Mg4IrPtSi2 (magnesium iridium platinum silicide) (P-6m2, No. 187), (11-20) face, 6.3 Å film by PBEsol → density of states N(E) averaged over approximately EF ± 0.2 eV 0.451 states/eV per atom